Computed values

| Formula | Symmetry | System | Method | Remark | Result |
|---|---|---|---|---|---|
| short-circuited metal-insulator-metal stack (metal: Nb(110), insulator: wurtzite GaN(0001)) | - | 8-cation-layer film, bcc Nb coherently strained to the film, monodomain | r²SCAN+rVV10 | not checked against measurements | electrode ε2 (lower principal value, matched to film, tensile +) -3.5 %; highest eigenvalue of the in-plane strain tensor of the electrode matched to the film (tension positive) -1.5 % |
| Ni2Al3 | P-3m1 | self-supporting film (orientation (11-20), thickness 1 nm), 5-layer slab at 300 K, current in the [0001] direction | RPBE on rescaled r²SCAN geometries | not checked against measurements | ballistic conductance normalised to width 7.05 G₀/nm; ballistic conductance per unit cross-sectional area 0.537 ×10¹⁵ S/m²; ballistic conductance per area normalized to the bulk value 1.20; conductivity relative to bulk at the same constant relaxation time 0.939 |
| H-transfer step from adsorbed CH2CH(O)CCH to the Rh(100) surface, CH2CH(O)CCH* → CHCCH(CH)O* + H* | - | - | RPBE//rev-vdW-DF2 | - | forward barrier Ea,fwd, referenced to the adsorbed reactant 0.56 eV |
| Si2N2O (amorphous, surface groups per nm²: 1.7 NH2, 3.4 OH, 3.4 NH) | - | etch step (*N)(*O)2Si(NH2) + HF(g) + H2O(g) → (*N)(*O)SiF(NH2) + *OH + H2O(g) (HF breaking the Si-O back bond, with H2O as the proton's relay), cleavage of the 1.63 Å bond of the Si initially coordinated by O at 1.63 and 1.64 Å and N at 1.71 and 1.72 Å, cell area 1.18 nm² | RPBE//r²SCAN+rVV10 | not checked against measurements; its edge-sharing tetrahedra may be unusually reactive; one patch of a glass that a learned potential made; one site of one small amorphous model; the surface is metastable, as it has a lower form | E_rxn (non-interacting products minus non-interacting reactants) 0.15 eV; ΔE_rxn from isolated reactants to adsorbed products (before desorption) -0.22 eV |